DFT-r2SCAN gives BaRuO₄ [P2₁/c, no. 14] an electric field gradient V_zz at Ba of 9.52 ×10²¹ V/m², a η of the EFG at Ba of 0.13, a Ba quadrupolar coupling constant C_Q (absolute value) of 54.4 MHz, a maximum barium nuclear quadrupole resonance (NQR) frequency of 27.3 MHz, an electric field gradient V_zz at Ru of -5.03 ×10²¹ V/m² and a η of the EFG at Ru of 0.67.
DFT-HSE06 predicts that CeZnF₆ [R-3, no. 148] has a computed minimum direct band gap of 4.54 eV, a computed band-gap energy (incl. SOC) of 4.40 eV and a computed smallest same-k valence-to-conduction gap with SOC of 4.40 eV.
DFT-r2SCAN predicts that Ca2Ir3Al [R-3m] has a mean Bader charge on calcium atoms of 1.34 e, a mean Bader charge on iridium atoms of -1.51 e and a mean Bader charge on aluminum atoms of 1.86 e.
DFT-r2SCAN predicts that ScPd2Pt5 [I4/mmm] has a shear modulus of elasticity of 76.4 GPa, a Young modulus of 205 GPa, a Poisson ratio of 0.34, a crystallographic density D_x of 16.6 g/cm^3, a bulk modulus (K) of 218 GPa and a universal anisotropy of 0.41.
r2SCAN+rVV10 predicts that Ag₂HgBr₃Cl [Cm, no. 8] has an energy above the convex hull of 25 meV atom⁻¹, a cohesive energy of the solid of 2.36 eV atom⁻¹, a crystallographic density D_x of 6.28 g/cm^3 and a formation enthalpy with spin-orbit coupling of -0.517 eV atom⁻¹.
r2SCAN+rVV10 predicts that the 119Sn Mössbauer spectrum of Sn3GeBr8 [R-3m] has a Sn IS vs. CaSnO₃ or SnO₂ of 4.27 mm/s, a QS(Sn) of -0.19 mm/s, an electric field gradient V_zz at Sn of 2.29 ×10²¹ V/m² and a η of the EFG at Sn of 0.10.
DFT-r2SCAN predicts that BaPd₂Zn [R-3m, no. 166] has an electric field gradient V_zz at Ba of -14.6 ×10²¹ V/m², a η of the EFG at Ba of 0.00, a Ba quadrupolar coupling constant C_Q (absolute value) of 83.1 MHz, a maximum barium nuclear quadrupole resonance (NQR) frequency of 41.5 MHz, an electric field gradient V_zz at Pd of 9.69 ×10²¹ V/m² and a η of the EFG at Pd of 0.00.
r2SCAN+rVV10 predicts that KAg₂AcI₆ [R-3, no. 148] has a centroid of the occupied Ac 5f PDOS (E_VBM = 0) of -1.81 eV, a 5p orbital population per I atom (occupied states) of 5.4 and a centroid of the occupied I 5p PDOS (E_VBM = 0) of -1.28 eV.